Simulation summary

1. niobium disilicide [P6222], Co diffusing by the vacancy mechanism, on Si's site, paired with a vacancy of Si: r2SCAN QTAIM (Bader) net atomic charge of Co at the saddle point -0.26 e, Co magnetic moment at the saddle point 1.56 μ_B, transition-state relaxation volume 2.2 Å³, shortest Co–Si separation in the transition-state geometry 2.33 Å, shortest Co–Nb separation in the transition-state geometry 2.64 Å
2. extra Co atom in PSG with P:Si = 1:8, charge 0, mean over cells: r2SCAN (remark: the glass is a bond-switching model) Bader atomic charge of Co at the migration starting point 1.28 e, net spin moment at the initial site of the migration path 3 μ_B, distance from Co to its nearest atom at the start of migration 1.87 Å, network deformation energy of the glass in the initial configuration of the diffusion hop 6.74 eV
3. Co interstitial in a-Ta2O5, charge +1, mean over cells' lowest sites: r2SCAN (remark: a learned potential made the glass) Bader effective charge of Co, positive for electron loss 1.00 e, total spin moment of the cell 2 μ_B